Computed values

PdNi5Se8 (space group I-4m2) was studied in MGGAC, where its DOS within ~0.4 eV of EF equals 0.573 states/eV per atom.

Ag₃AuS₂ (space group Ibam, no. 72) was studied in MS1 (remark: doubtful: it includes the strain energy of another functional's geometry), where its heat of formation equals 0.01 eV/atom.

In the lab, bulk GeO2 (amorphous) shows an optical gap of 5.63 eV. Within HSE, the germanium dioxide (010) surface (space group Pna2₁, no. 33) (10.8 Å film) is found to have a calculated energy gap of 4.07 eV.

NbSe₂Cl₂ (space group P1̄, no. 2) was studied in HSE06+D3, where its calculated smallest direct gap equals 2.039 eV and its directionally averaged hole effective mass (harmonic mean) equals 2.303 m0.

Within r2SCAN+SOC, a Ge substitutional on Ga (Ge_Ga) in Ca₃Cu₇Ga₂ (space group C2/m, no. 12) (1 in 6) is found to have a DOS within ~0.4 eV of EF of 0.444 states/eV per atom.

Within r2SCAN+SOC, the L21 YCu₂In (110) surface (9.2 Å film) (remark: doubtful: the cells may differ in a second way, such as a distortion that only some of them made, so their differences needn't come from the stated change) is found to have a DOS within ~0.2 eV of EF of 0.535 states/eV per atom.

An As substitutional on O (As_O) in wakefieldite (yttrium orthovanadate) (1 in 24) was studied in HSE, where its calculated electronic gap between occupied and empty levels equals 1.321 eV, its total spin magnetic moment of the cell equals 1 μ_B and its maximum atom-resolved spin moment equals 0.377 μ_B.

the YbPdZn (001) surface (space group Pnma, no. 62) (7.8 Å film) was studied in N12, where its DOS within ~0.2 eV of EF equals 0.459 states/eV per atom.

Au substituting for Ti in anti-CdI2-type Ti2O (space group P-3m1) (25% Au) was studied in OFR2, where its DOS within ~0.4 eV of EF equals 0.620 states/eV per atom.

Neutral Cd on the Hg site (Cd_Hg) (site 1 of 3) in ordered Mg₀.₁₂₅Cd₀.₁₂₅Hg₀.₇₅S (space group P4̄2m, no. 111) (32-atom cell, from the pure elements) was studied in r²SCAN, where its formation energy equals -1.19 eV.

A (111) film of Rb2ZrBr6 (about 12 Å thick (on the ordered crystal's own axes)) was studied in HSE, where its VBM depth below vacuum equals 7.08 eV.

Within GGA-PBEsol, the CrPd₂Au₆ (001) surface (space group C2/m, no. 12) (12.1 Å film) (remark: not the ground state) is found to have a net magnetization of 0.42 μ_B/atom.

Within r2SCAN+D4, Sb substituting for Mg (site 3 of 3) in Mg3Cd2Zn3S8 (space group Pm) (1 in 6) is found to have a total spin magnetic moment of the cell of 1 μ_B and a maximum atom-resolved spin moment of 0.289 μ_B.

Within MS-PBEl, the Sr₃Mg₂ (101) surface (space group P4/mmm, no. 123) (12.3 Å film) is found to have an electron work function of 2.74 eV.

Y₂SSe₂ (space group Immm, no. 71) was studied in GGA-PBEsol, where its heat of formation equals -1.96 eV/atom.

Within HSE, the InAu₂Sb (112̄0) surface (space group R3̄m, no. 166) (8.3 Å film) is found to have a calculated energy gap of 0.00 eV.